Simulation summary

formula & symmetry & theory & ΔE_mix vs. Cmmm Ta2O5 and Cmmm Nb2O5 [meV per atom] \\
\hline
ordered Ta1.5Nb0.5O5 & Cm, No. 8 & DFT-PBEsol & -0.199 \\